Task: estimate the DFT-r2SCAN result for the (2 2 1) surface of Co4 H1 (Pm-3m, cubic).
Answer: specific surface energy 2.26 J m⁻²

Q: What does DFT-r2SCAN give for the (10-17) surface of Mg3 Mo1 O6 (R3, rhombohedral)?
A: The specific surface energy is 1.12 J m⁻².

Q: What does r2SCAN+U give for Co1 O1 (P42/mmc, tetragonal)?
A: The maximal altermagnetic spin-splitting energy is 1.40 eV, the mean altermagnetic band splitting is 0.305 eV and the energy by which the lowest altermagnetic ordering is favored over its best non-AM competitor is 20.3 meV per magnetic atom.

Task: estimate the G₀W₀@HSE06 with spin-orbit coupling result for GaSbTe (R-3m).
Answer: E_inv (G0W0, negative for inverted bands) 0.61 eV and classification margin from one-shot GW 0.61 eV

Q: What does DFT-r2SCAN give for N5 Nb1 Sr1 Zr2 (P-1, triclinic)?
A: The mean atomic volume is 13.3 A^3/atom.

Q: What does DFT-r2SCAN give for Al4 Cr1 N4 Ti7 (P63mc, hexagonal)?
A: The density is 4.45 g cm⁻³, the energy above the lowest-energy combination of other phases is 66 meV/atom, the cohesion energy is 5.54 eV atom⁻¹ and the N(E_F) is 0.36 per eV per atom.

Q: What does DFT-r2SCAN give for the (0 0 1) surface of Cs1 Ge2 K2 Li1 Si2 (Pnma, orthorhombic)?
A: The ionization potential is 2.34 eV.

Task: estimate the DFT-r2SCAN result for O4 Sr2 (Cmcm, orthorhombic).
Answer: optical dielectric constant calculated with r2SCAN 3.08